{"formula": "wurtzite GaN", "sg": "P63mc", "xc": "DFT (LDA)", "bulk modulus K [GPa]": 199, "lab value": "bulk modulus = 203 GPa (wurtzite)"}
{"formula": "orthorhombic Mo2RuN3", "sg": "Cmc21", "xc": "MACE-MPA-0 (machine-learned potential)", "bulk modulus K [GPa]": 342}
{"formula": "tetragonal Cs2LiBiI6", "sg": "P4/mmm", "xc": "PET-OMat-S (machine-learned potential)", "bulk modulus K [GPa]": 11}
{"formula": "ScIn2GaO6", "sg": "R3", "xc": "MACE-MPA-0 (machine-learned potential)", "bulk modulus K [GPa]": 161}
{"formula": "trigonal ordered In0.25Ga0.25Al0.5P", "sg": "P3m1", "xc": "DFT (LDA)", "bulk modulus K [GPa]": 84}
{"formula": "orthorhombic WTi3Si4", "sg": "Pmm2", "xc": "PET-OMAD-S (machine-learned potential)", "bulk modulus K [GPa]": 158}
{"formula": "tetragonal LaAgBiSb", "sg": "P4/nmm", "xc": "DFT-PBE", "bulk modulus K [GPa]": 58}
{"formula": "CrMoN2", "sg": "P-3m1", "xc": "MACE-MPA-0 (machine-learned potential)", "bulk modulus K [GPa]": 376}